## wurtzite GaN (space group P63mc), Mg on Ga's site next to a vacancy of N, charge +1, spin 1/2, about Cs symmetry, nucleus: Ga with 3 N at 1.89 to 1.90 Å, with the most spin, mean of 2 alike
DD-PBE0 on HSE06 geometries results
remark: this charge is never the stable one
quadrupole coupling eQVzz/h of ⁶⁹Ga: 78.9 MHz
net spin on the atom (in its Voronoi cell): 0.177 electrons